Compound & Space group & System & Functional & Result \\
\hline
rhombohedral Al2In3NP4 & R3m, No. 160 & - & PET-OMAD-S (machine-learned potential) & formation energy -0.28 eV/atom \\
Mo3Cr3Si2 & R32 & +3% uniaxial strain along [0001] & revPBE & density of states within about 0.2 eV of the Fermi level 0.645 states/eV per atom \\